Simulation summary

Calculations on an O atom (bonded to 2 In and 1 Ga; 3.41 Å from the defect) at interstitial H (charge +1; as a hydroxyl; nearest metals Zn at 2.3 Å, In at 2.6 Å, In at 2.7 Å, In at 2.9 Å and In at 2.9 Å) in amorphous In-Ga-Zn oxide (In:Ga:Zn = 2:1:1) with r²SCAN (remark: not checked against measurements; a learned potential made the glass; without the cell's charged background, about 0.2 eV higher per unit of positive charge; with the core hole its sign may differ) yield an initial-state O 1s binding-energy shift (relative to its element's mean in the defect-free film) of 0.06 eV and an initial-state O 1s binding-energy shift (relative to the same atom without the defect) of 0.24 eV.